crystal, space group, system, functional, result
Ir3In3As4, Im-3m, -, r²SCAN+rVV10, bulk modulus B0 144 GPa
YCoGe, P4/nmm, -, DFT (r2SCAN), bulk modulus B0 89 GPa
Mn2ThU7N16, Amm2, temperature: 1200, PET-OMat, "maximum minus minimum axial CTE (300–1200 K, uMLIP MD) 5.8 ppm/K"
Ca3Zn3Al10Te20, P1, -, DFT (r2SCAN), bulk modulus B0 29 GPa
As3S4Cl, Pmn2_1, -, DFT (r2SCAN), magnetization M 0.00 μB per atom
TlRhO2(OH)2, Pm, -, r²SCAN+rVV10, E_form -0.94 eV/atom
BaLa4Si3, I4/mcm, (102)-oriented surface, DFT (r2SCAN), γ_surf 0.81 J m-2
Co3V8O24, P-1, -, r²SCAN+U, bulk modulus B0 51 GPa